With r²SCAN, we obtain for wurtzite Al0.75Sc0.25N co-doped with Mg (2.08% of cation sites) and Si (2.08% of cation sites) (0 GPa, Al34Sc12SiMgN48 quasirandom supercell, single configuration) a longitudinal sound speed along c at open circuit of 9.40 km/s.
Calculations on a 4-atom Pt cluster on a single sheet of h-BN (minimum-energy configuration found, non-reacted with the surface) with PBEsol (remark: the same calculation in r2SCAN+rVV10 missed its lab check; a much lower form may have been missed; the program warned about an electronic state) yield a binding energy per atom against free atoms (positive if bound) of 3.79 eV.
Calculations on perovskite SrTiO3 with 1 Cd for Sr in 8 formula units (stress-free, space group P-4m2, pseudocubic axes a ≤ b ≤ c, single domain at 0 K and fixed strain) with LDA (remark: the same calculation in r2SCAN+rVV10 missed its lab check; functionals disagree on whether it's polar; omits the quantum motion that keeps real SrTiO3 non-polar) yield a permittivity between fields of ±1 MV/cm (along c) of 174, a polarization induced by 1 MV/cm (along c) of 15.36 μC/cm² and an energy density stored at 1 MV/cm (along c) of 5.88 J/cm³.
Calculations on W_Rh in RhAl(110) (Al/Rh-terminated, site depth 2.3 Å) with BEEF-vdW on rescaled rev-vdW-DF2 geometries (remark: the same calculation in rev-vdW-DF2 missed its lab check on pure metals) yield a substitution energy (W taken from solid W, Rh returned to solid Rh) of 3.62 eV and a segregation energy (from the like site 4.3 Å deep, negative if this site is favored) of 0.24 eV.
Calculations on Heusler Pd2ZrAl (Fm-3m) (r2SCAN structure) with PBEsol + Boltzmann transport with a constant mean free path (remark: not checked against measurements; the lattice has imaginary phonons at 295 K in one or more functionals) yield a transverse orbital magnetoresistance Δρ/ρ (averaged over three axes, with field times mean free path at 100 T nm) of 1.5 %, a transverse orbital magnetoresistance Δρ/ρ (averaged over three axes, with field times mean free path at 1000 T nm) of 43 %, a longitudinal orbital magnetoresistance Δρ/ρ (averaged over three axes, with field times mean free path at 100 T nm) of 0.98 % and a longitudinal orbital magnetoresistance Δρ/ρ (averaged over three axes, with field times mean free path at 1000 T nm) of 15 %.
With transition-state theory on optB88-vdW//r²SCAN+rVV10, we obtain for the reaction O-H* + Ru(EtCp)2 → O-Ru(EtCp)* + EtCpH (Ru(EtCp)2 = bis(ethylcyclopentadienyl)ruthenium) at a full inhibitor layer of 1,3-diisopropylimidazol-2-ylidene (bound by IiPr + H* → C9H17N2*; 0.7 per nm²) on amorphous SiO2 with 4.1 OH/nm² (A = 1.45 nm², P = 10 Pa) (remark: not checked against measurements; one patch of a glass that a learned potential made; the product can fall back, so it assumes a further step that takes 1 s; the slab has a lower form; with estimated vibrations) a log10 of the net rate per site in s⁻¹, ignoring competing reactions (150 °C) of -11.7, a log10 of the net rate per site in s⁻¹, ignoring competing reactions (250 °C) of -12.1 and a log10 of the net rate per site in s⁻¹, ignoring competing reactions (350 °C) of -11.5.
With r²SCAN, we obtain for a free-standing 1.24 nm diameter [111] nanowire of Nb (Im-3m) (19 atoms per repeat) (remark: magnetic here, unlike the bulk, perhaps spuriously) a mean change in bond length on relaxing from the ideal cut of -2.1 % and a largest distance between nuclei across the wire of 10.3 Å.
With PBE0-D3(BJ)/SMD//B3LYP-D4, we obtain for the aqueous cleavage of the Ge-O bond of GeH2(SiH3)-OH (a cluster model of SiGe) by HF (3 further explicit waters, etchant at 1 mol/L, associative path) (remark: this method missed its lab check) a Gibbs energy of the reactant complex relative to the separated reactants (25 °C) of 12.9 kJ/mol, a Gibbs energy of the first transition state relative to the separated reactants (Ge-F forms and 4 H transfers, 25 °C) of 60.9 kJ/mol, a Gibbs energy of the intermediate relative to the separated reactants (adduct, 25 °C) of 15.2 kJ/mol and a Gibbs energy of the product complex relative to the separated reactants (25 °C) of 14.3 kJ/mol.
Calculations on gaseous BHMe2 (name: dimethylborane) with ωB97M-V without VV10//ωB97X-D3(BJ) (remark: not checked against measurements) yield a mean static electronic polarizability of 6.25 Å³.
Calculations on an adatom of Au on free-standing monolayer 2H-WS2 with HSE06 (remark: such sites, shapes and spins missed their lab check) yield a net spin moment (charge +1) of 0.0 μB, a distance from the Au atom to its nearest neighbour, S (charge +1) of 2.26 Å, a height of the Au atom above the sheet's outer atomic plane (charge +1) of 2.20 Å, a Bader charge of the Au atom (charge +1) of 0.35 e, a net spin moment (charge 0) of 1 μB and a distance from the Au atom to its nearest neighbour, S (charge 0) of 2.41 Å.
Calculations on the 8-formula-unit anatase TiO2 supercell with 1 Si substituted for Ti (equilibrium P-42m lattice, parent anatase cell axes ordered so that a ≤ b) with LDA (remark: the same calculation in r2SCAN+rVV10 missed its lab check) yield a soft-mode frequency along a of 264 cm-1, a soft-mode frequency along b of 264 cm-1, a soft-mode frequency along c of 236 cm-1, a soft-mode share of the ionic permittivity along a of 0.26, a soft-mode share of the ionic permittivity along b of 0.26 and a soft-mode share of the ionic permittivity along c of 0.10.
Calculations on the reaction CH3NC(CH3)NC* → CH3CNCH3* + CN* on Cu(111) with RPBE//rev-vdW-DF2 yield an activation barrier from the adsorbed reactant of 1.60 eV.
With RPBE, we obtain for an N dangling bond (backed by two Si) near the interface of Si3N4 on the polar faces of Al0.25Ga0.75N (3.3 Å into the amorphous Si3N4 from interface 2, the N face, (000-1), of Al0.25Ga0.75N against Si3N4, total charge 0, reaction: N• + H2 → N-H + H) (remark: one path at one site in one model; the released atom ends up bonded, not free; the reactants have a lower arrangement; not checked against measurements) a reaction energy (final less initial state) of -0.97 eV.
With ωB97X-D3(BJ), we obtain for gaseous TaF5(AsH3)⁻ (doublet, anion of: (arsine)pentafluorotantalum) a highest Hirshfeld spin population on one F atom of 0.06 and a Hirshfeld spin population on the arsine ligand of 0.14.
Calculations on MoO2Cl2 adsorbed on a full inhibitor layer of hexafluoroacetylacetone (enol) (bound by Hhfac + OH* → C5HO2F6* + H2O; 2.7 per nm²) on amorphous Al2O3 with 7.2 OH per nm² (1.11 nm² cell, gas at 10 Pa) with transition-state theory on r²SCAN+rVV10 (remark: not checked against measurements; one patch of a glass that a learned potential made; the slab has a lower form; with estimated vibrations) yield a log10 of the equilibrium fractional coverage by the intact molecule, ignoring reactions (400 °C) of -9.7.
Calculations on wurtzite AlN co-doped with Be (25% of cation sites) and Hf (25% of cation sites) (0 GPa, Al24Be12Hf12N48 quasirandom supercell, single configuration) with r²SCAN+rVV10 yield a density of 5.726 g/cm³, an effective polar phonon frequency (perpendicular to c) of 552 cm-1 and an effective polar phonon frequency (along c) of 402 cm-1.
With binary-encounter-Bethe (BEB) theory on Hartree-Fock orbitals with an ωB97M-V threshold, we obtain for gaseous BeCl (name: beryllium monochloride) (remark: not checked against measurements) a total electron-impact ionization cross section at 70 eV of 5.31 Å², a total electron-impact ionization cross section at 100 eV of 4.95 Å², a total electron-impact ionization cross section at 200 eV of 3.70 Å², a total electron-impact ionization cross section at 500 eV of 2.08 Å² and a total electron-impact ionization cross section at 1000 eV of 1.24 Å².
Calculations on B at the coincidence interface of Ru(0001) with Al-terminated α-Al2O3(0001) (areal solute density 1/0.76 nm⁻², commensurate 3:1 surface cells, θ = 30°, ε(Al2O3) = -1.6%, -1.6%) with r²SCAN (remark: this method missed its lab check; an idealized interface, with no sites tried inside the Al2O3; the cell's two interfaces act on each other across the thin layer; a lower structure may exist) yield a Rice-Wang change in the work of separation per solute atom (negative if embrittling) (solute on the Ru fracture surface) of -0.84 eV and a change in the work of separation per area (solute on the Ru fracture surface) of -0.18 J/m².
Calculations on the aqueous equilibrium [Bi(H2O)8]³⁺ ⇌ [Bi(OH)(H2O)5]²⁺ + 2 H2O + H⁺ with ωB97M-V/C-PCM//B3LYP-D4 with no outer waters and a literature proton hydration energy (remark: the same calculation in ωB97M-V/SMD missed its lab check) yield a pKa at 25 °C of -6.8.
Calculations on the gas-phase dissociative ionization e⁻ + Zr(NH2)3 → Zr(NH2)2⁺ + NH2 + 2 e⁻ with ωB97M-V//ωB97X-D3(BJ) (remark: not checked against measurements) yield a thermochemical threshold energy at 0 K of 10.46 eV.
Calculations on W on In's site with added H near the interface of amorphous Al2O3 on amorphous In3GaZn2O8 (0.3 Å into the amorphous In3GaZn2O8 from interface 1) with HISS (remark: one site in one model; a metastable level in HSE06; the glass itself may hold the carrier; the same calculation in HSE06 missed its lab check) yield a transition level above valence band of amorphous In3GaZn2O8 (+4/+3) of 2.82 eV and a transition level above valence band of amorphous In3GaZn2O8 (+3/+2) of 2.98 eV.
With dielectric-dependent range-separated hybrid r²SCAN, we obtain for Cl on Se's site in free-standing monolayer InSe a most stable charge with Fermi level in mid gap of 1 e, a highest stable charge of 1 e and a lowest stable charge of -1 e.
Calculations on O vacancy near the amorphous Al2O3/amorphous InGaZnO4 interface (0.4 Å into the amorphous Al2O3 from interface 2, total charge 0, reaction: the O vacancy + H2 → 2 H on its cations) with r²SCAN+rVV10 + transition-state theory with a kT/h prefactor (remark: one path at one site in one model; the H2 is bound to the site; not checked against measurements) yield a log10 of the zero-point-corrected reverse rate per second (at 125 °C) of 0.7 and a log10 of the zero-point-corrected reverse rate per second (at 400 °C) of 5.9.
With r²SCAN+rVV10//rev-vdW-DF2, we obtain for the reaction cyclo[C(CH(CH3)2)CHCHC(CH3)(O)CHCH]* → cymene* + O* on Ru(10-15) (cymene: p-cymene) (remark: not checked against measurements) a reaction energy (each species adsorbed separately) of -1.47 eV.